Calculated properties

Compound	Symmetry	Case	Method	Result
VCrIrSi	F-43m	(110)-oriented surface, 8.2 Å slab	DFT-PBEsol	density of electronic states g(E) within roughly 0.2 eV on either side of the Fermi level 0.769 states/eV per atom; spin polarization near EF -35.31 %; maximum local spin moment 2.086 μB
Ta3GeSi5	-	slab model of the (001) surface, film thickness ca. 13 Å, {0001} surface in the underlying hexagonal setting, Pt substitution at the outermost Si positions	optB88-vdW	density of electronic states g(E) within roughly 0.2 eV on either side of the Fermi level 0.540 states/eV per atom
Pd3AgTe	P21/m	(010)-oriented surface, 4.7 Å slab	DFT (r2SCAN)	density of electronic states g(E) within roughly 0.2 eV on either side of the Fermi level 0.573 states/eV per atom
Y3Au4Ga2	C2/m	(010)-oriented surface, 4.5 Å slab	DFT-PBEsol	density of electronic states g(E) within roughly 0.2 eV on either side of the Fermi level 0.891 states/eV per atom
Ag4CuIn3	P3m1	(11-20) surface, 6.1 Å film	DFT (LDA)	density of electronic states g(E) within roughly 0.2 eV on either side of the Fermi level 0.402 states/eV per atom
La5As4S	I4/mmm	(110) surface, 9.1 Å film	DFT-PBEsol	density of electronic states g(E) within roughly 0.2 eV on either side of the Fermi level 0.288 states/eV per atom
Au4CuGa	Cmmm	-	vdW-DF3-opt2	density of electronic states g(E) within roughly 0.2 eV on either side of the Fermi level 0.307 states/eV per atom
ZrPtIn	F-43m	(110) surface, 4.5 Å film	DFT (r2SCAN)	density of electronic states g(E) within roughly 0.2 eV on either side of the Fermi level 1.178 states/eV per atom